We ran r²SCAN on Pb2SnZnSe4 [Pm] and found that its conduction-band effective mass is 0.48 m0. We ran DFT-LDA on In3YSb2Se6 [Cm] (remark: doubtful) and found that its conduction-band effective mass is 0.27 m0.